DFT results

formula  space group  case  method  remark  result
gaseous ZrF4(NMe3)  -  name: tetrafluoro(trimethylamine)zirconium  r2SCAN-D4//ωB97X-D3(BJ)  not checked against measurements; the ion is at best metastable; a dipole-bound anion wouldn't show in this basis  adiabatic EA -0.13 eV
Si(111) with one H bonded to every outermost Si atom  -  etch step (*Si)3SiH + CF2(g) → (*Si)2SiH-CF2-*Si (CF2 inserting into the Si-Si back bond), cell area 1.15 nm²  transition-state theory on ωB97M-V//r2SCAN+rVV10  r2SCAN+rVV10 missed its lab check on barriers  log10 of the rate per empty site in s⁻¹ for gas-phase reactant at 1 Torr crossing the barrier at 25 °C -14.4; log10 of the rate per empty site in s⁻¹ for gas-phase reactant at 1 Torr crossing the barrier at 250 °C -7.8; log10 of the rate per empty site in s⁻¹ for gas-phase reactant at 1 Torr crossing the barrier at 600 °C -4.2; log10 of the rate constant (s⁻¹) from the adsorbed state at 25 °C -6.1
gas-phase dissociative electron attachment e⁻ + benzotriazole → C6H4N3⁻ (SMILES c1ccc2c(c1)[N]N=N2) + H  -  -  r2SCAN-D4//ωB97X-D3(BJ)  not checked against measurements  thermochemical threshold at 0 K 0.91 eV
α-cristobalite SiO2(101) with 4.9 single silanols per nm²  -  Cl atom (in Cl3HfOZn; bonded to Hf; one of 3 alike) of the adsorbed product of the step Zn-O-H* + HfCl4 → Zn-O-HfCl3* + HCl (earlier: ZnMe2 binds at O-H and loses Me as CH4, then H2O replaces the grafted group's Me with OH, releasing CH4), coverage 0.61 per nm²  r2SCAN ΔSCF on r2SCAN+rVV10 geometries  its lab check passed, but had no case like this; the product may have lower forms  Cl 2p3/2 core-level binding energy (CLBE, from the surface's pre-adsorption vacuum level, aligned to one measured peak) 205.07 eV
pre-reaction complex of the gas-phase reaction MoOF₄ + Si(NH₂)(OSiH₃)₃ → Mo(NHSi(OSiH₃)₃)(OH)F₄  -  singlet; second reactant: a molecular model of an amino group on oxide; surface modeled: silicon oxynitride  r2SCAN-D4//ωB97X-D3(BJ)  not checked against measurements  enthalpy minus the summed enthalpies of the isolated reactants, all at 298 K -53.2 kJ mol⁻¹
gaseous CoCl2(C2H4)  -  name: dichloro(ethylene)cobalt  ωB97M-V without VV10//ωB97X-D3(BJ)  not checked against measurements  mean electronic polarisability at zero frequency 12.0 Å³
Al  Fm-3m  Fe on Al's site at the intrinsic stacking fault on (111)  PBEsol on r2SCAN geometries  not checked against measurements; the reference site may not be converged; this method finds another magnetic state  ΔE_seg (site adjacent to the fault plane, nearest position, negative = segregation favored) 0.108 eV; ΔE_seg (most favorable site near the fault, negative = segregation favored) -0.076 eV
TS3 for H₃PO₄-assisted Si–N hydrolysis of SiH(OH)₂-NHSiH₃ (Si3N4 cluster model) in water  -  3 further explicit waters, etchant at 1 mol/L, associative path; at this point: Si-N breaks  ωB97M-V/SMD//B3LYP-D4  -  bond order (Wiberg) of the Si–N linkage to the departing fragment 0.18; intrinsic atomic orbital (IAO) charge on the Si center 1.64 e; IAO partial charge of the leaving nitrogen atom -0.98 e
the gas-phase reaction SiCl3(CH2CH2CH3) + Si(OH)(CH3)(OSiH3)2 → Si(CH3)(OSiH3)2(OSiCl2(CH2CH2CH3)) + HCl  -  second reactant: a molecular model of a silanol beside a methyl; surface modeled: a low-k organosilicate  ωB97X-D3(BJ)  -  bond length r(Si–Cl) (reactant 1, reacting bond) 2.04 Å; Mayer bond order in reactant 1 of the Si–Cl bond involved in the reaction 1.20; q(Si) (Hirshfeld, reactant 1) 0.36 e; r(H-O) for the reacting bond of reactant 2 0.96 Å; H-O Mayer BO (reacting bond, reactant 2) 0.93
vacant N site near the junction of Si₃N₄ with the (001) surface of Si  -  distance to interface 1 = 2.4 Å, in a-Si₃N₄, Si coordination number 3  HSE06  one site in one model; a metastable level; this method missed its lab check  Fermi energy relative to the Si VBM at which charge states 0 and -1 are equally stable 0.22 eV; thermodynamic transition level (0/-1), energy below the conduction band minimum of Si 0.91 eV; 0/-1 trap level above the valence band edge of amorphous Si₃N₄ 1.67 eV; (0/-1) charge transition level below the CBM of amorphous Si₃N₄ 2.77 eV
hydroxylated m-HfO₂(1̄11) surface (OH coverage: 2.3 nm⁻² terminal, 2.3 nm⁻² bridging)  -  band of the antisymmetric Mo-C stretch of C bonded to Mo and O (mixed with the skeletal bend at Hf bonded to seven O; the higher in wavenumber of 2 such; 2 modes per cell) at the reacting site after the step Mo(CO)6 → Mo(CO)5* + CO, simulation cell of 1.3 nm²  r2SCAN+rVV10  such values missed their lab check in r2SCAN+rVV10; the product may have lower forms  position of the band's lowest-lying mode in the harmonic approximation 446 cm^-1; highest harmonic frequency in the band 454 cm^-1
initially uncovered monoclinic-phase ZrO₂ (1̄11) facet following adsorption of 10.5 HBr per square nanometre  -  cell area 1.33 nm²  RPBE//r2SCAN+rVV10  a rebuilt layer, which a real surface needn't reach  ΔV_vac relative to the unmodified surface, referenced to the bulk-like potential in the slab interior 1.73 eV
single N₂ molecule on freestanding graphene with a pore formed by removing two fused rings (ten carbons) and capping each of the 8 edge atoms with one H  -  -  r2SCAN+rVV10  -  ΔZPE at the permeation transition state relative to the gas phase 0.025 eV
Hhfac adsorbed on Al-terminated θ-CuAl2(001)  -  Hhfac: hexafluoroacetylacetone (enol)  RPBE//rev-vdW-DF2  the same calculation in rev-vdW-DF2 missed its lab check on binding energies  Gibbs free energy change on adsorption (harmonic) at 200 °C and 10 Pa 0.09 eV; Gibbs free energy change on adsorption (harmonic) at 300 °C and 10 Pa 0.40 eV; Gibbs free energy change on adsorption (harmonic) at 400 °C and 10 Pa 0.71 eV
H–As pair (neutral atoms, isolated)  -  for the lowest state found, signed by the polarity of the arsenic end  scalar-relativistic r2SCAN  -  dipole at 0.25 Å internuclear separation -0.45 D; dipole at 0.3 Å internuclear separation -0.52 D; dipole at 0.35 Å internuclear separation -0.61 D; dipole at 0.4 Å internuclear separation -0.72 D; dipole at 0.45 Å internuclear separation -0.84 D; dipole at 0.5 Å internuclear separation -0.97 D
Pca2₁ Hf₀.₅Zr₀.₅O₂ with 3.12% Ti on the cation sites  -  cell and ions relaxed to zero stress, single Zr₁₆Hf₁₅TiO₆₄ SQS cell, single-domain state, 1 along the long axis, 3 along P measured from the fluorite phase  HSE06  not checked against measurements  C11 330 GPa; C22 402 GPa; C33 396 GPa; C23 123 GPa; C13 86 GPa; C12 120 GPa
the reaction CH3C(O)CC(CH3)O* → CH3C(O)CC(CH2)O* + H* on Mo(110)  -  -  r2SCAN+rVV10//rev-vdW-DF2  not checked against measurements  reaction energy at infinite separation of the adsorbed species -0.31 eV
Zr–Rh pair (neutral atoms, isolated)  -  putative electronic ground state  scalar-relativistic r2SCAN  -  energy of the next electron configuration found above the lowest at 0.7 Å separation 0.54 eV; energy of the next electron configuration found above the lowest at 0.8 Å separation 0.36 eV; energy of the next electron configuration found above the lowest at 0.9 Å separation 0.37 eV; energy of the next electron configuration found above the lowest at 1 Å separation 0.32 eV; energy of the next electron configuration found above the lowest at 1.1 Å separation 0.24 eV; energy of the next electron configuration found above the lowest at 1.2 Å separation 0.12 eV
gas-phase ligand exchange ScCp2Cl + AlH3 → ScHCp2 + AlH2Cl  -  -  collision-limit rate theory on r2SCAN-D4//ωB97X-D3(BJ)  not checked against measurements; no saddle was found, and the real rate may be far lower; the pair may be trapped as a complex  log10 of an upper limit on the rate constant (cm³ molecule⁻¹ s⁻¹) at 100 °C in the high-pressure limit -16.5; log10 of an upper limit on the rate constant (cm³ molecule⁻¹ s⁻¹) at 200 °C in the high-pressure limit -14.8; log10 of an upper limit on the rate constant (cm³ molecule⁻¹ s⁻¹) at 300 °C in the high-pressure limit -13.7; log10 of an upper limit on the rate constant (cm³ molecule⁻¹ s⁻¹) at 400 °C in the high-pressure limit -12.9
wurtzite CoO(0001) with 5.7 bridging OH per nm² (a model of cobalt's native oxide)  -  reaction O-H* + SiMe3(NMe2) → O-SiMe3* + HNMe2 (SiMe3(NMe2) = (dimethylamino)trimethylsilane), 1.40 nm² cell, gas at 10 Pa  transition-state theory on rev-vdW-DF2//r2SCAN+rVV10  this method missed its lab check on sticking probabilities; a lower path may exist; the saddle may be that of another motion; this method nearly closes the oxide's gap; with estimated vibrations  Arrhenius activation energy of the surface reaction starting from the adsorbed state at 250 °C 0.78 eV; lg(k/s⁻¹) for the reaction starting from the adsorbed state, 250 °C 3.6; common logarithm of the rate coefficient for the reverse process (per second) at 250 °C 2.5; log10 of the probability of reaction per gas-surface collision at 250 °C -8.4
gaseous RhHCl2(PF3)  -  -  ωB97X-D3(BJ)  -  dipole moment 1.84 D
4H-SiC  P6₃mc  Mg substitutional on Si, 4H polytype, charge 0, spin 1, on the quasi-cubic site of Si, about Cs symmetry, nucleus: Si with 4 C at 1.85 to 1.89 Å, 1.85 Å from the atom with the most spin, mean of 2 alike  HSE06  the isotropic part lacks core polarization  ²⁹Si A-tensor principal component of least magnitude 13.2 MHz; ²⁹Si hyperfine parameter A_2 (principal values ordered by magnitude) 14.1 MHz; largest-magnitude principal component of A(²⁹Si) 14.7 MHz
CH3F adsorbed on Si-terminated PtSi(011) (axes b < a < c)  -  -  rev-vdW-DF2  this method missed its lab check  adsorption energy, with more negative values meaning stronger binding -0.21 eV; formation energy E_f with respect to gaseous CH₄, HF and H₂ 0.90 eV
Cu(111) (clean surface)  -  reaction Ru(tmm)(CO)3 → Ru(tmm)(CO)2* + CO* (Ru(tmm)(CO)3 = tricarbonyl(trimethylenemethane)ruthenium) at a full inhibitor layer of CF3COOH (bound by CF3COOH → C2O2F3* + ½ H2; 6.1 per nm²), cell footprint 1.48 nm², gas pressure set to 10 Pa  transition-state theory on r2SCAN+rVV10  not checked against measurements; a surface atom is drawn up, over an unknown barrier; an unconfirmed saddle; the product can fall back, so it assumes a further step that takes 1 s; with estimated vibrations  common logarithm of the net per-site reaction rate in s⁻¹ at 150 °C, competition from other reactions ignored -35.1; common logarithm of the net per-site reaction rate in s⁻¹ at 250 °C, competition from other reactions ignored -30.9; common logarithm of the net per-site reaction rate in s⁻¹ at 350 °C, competition from other reactions ignored -28.0